Calculated properties

When LiAl4O5(OH)3 in Cm, monoclinic is calculated with DFT (r2SCAN), the bulk elastic modulus is 137 GPa.

We ran DFT (r2SCAN) on FeGeSi in Cmce, orthorhombic and found that its bulk elastic modulus is 171 GPa.

We ran DFT (r2SCAN) on Si19As6H6F4 in P3, trigonal and found that its bulk elastic modulus is 41 GPa.

When La3Al5O12 in Ia-3d is calculated with DFT (r2SCAN), the bulk elastic modulus is 172 GPa.

When MnFeCoSi in P42/mmc, tetragonal is calculated with DFT (r2SCAN), the bulk elastic modulus is 236 GPa.

We ran DFT (r2SCAN) on Co4Be17Al3 in P-43m and found that its bulk elastic modulus is 159 GPa.

We ran DFT (r2SCAN) on MnGe3O8 in Immm, orthorhombic and found that its bulk elastic modulus is 253 GPa.

When PdCr2F8 in P-1, triclinic is calculated with r2SCAN+U, the bulk elastic modulus is 30 GPa.